First-principles data

intermetallic Ba2Au3Pb [Pmm2, orthorhombic] was studied in BEEF-vdW, where its density of states within about 0.2 eV of the Fermi level equals 0.473 states/eV per atom.